Computed values

We ran r²SCAN on orthorhombic scandium niobium silicide ScNbSi (No. 62) and found that its E_f is -0.6 eV per atom. When Ca3MnV4(PO4)8 (C2/m) is calculated with r²SCAN+U, the E_f is -2.7 eV per atom. We ran r²SCAN on rhombohedral Rb-Ac-Pt compound RbAc₃Pt₈ (No. 160) and found that its E_f is -0.9 eV per atom. We ran r²SCAN+rVV10 on hexagonal cerium palladium arsenide CePdAs (No. 194) and found that its E_f is -1.3 eV per atom. We ran r²SCAN on rhombohedral strontium tin arsenide Sr₁₄Sn₃As₁₂ (No. 146) and found that its E_f is -1.2 eV per atom. We ran r²SCAN+rVV10 on orthorhombic Ba-Cd-In compound Ba₃Cd₂In₃ (No. 63) and found that its E_f is -0.5 eV per atom. We ran r²SCAN on Y2B4C (Pbam) and found that its E_f is -0.6 eV per atom. When triclinic bismuth manganese niobium oxide Bi₃MnNb₁₂O₃₆ (No. 1) is calculated with HSEsol, the E_f is -2.5 eV per atom.